1. H₂ on ethylbenzene-modified Ru(10-15) (2.4 ethylbenzene molecules nm⁻²), 1.69 nm² cell, PhEt: ethylbenzene: r2SCAN+rVV10//rev-vdW-DF2 (remark: the same calculation in rev-vdW-DF2 missed its lab check on clean surfaces; an adsorbed state may be short-lived; it may split as it lands) adsorbate binding energy (negative = attractive) -0.07 eV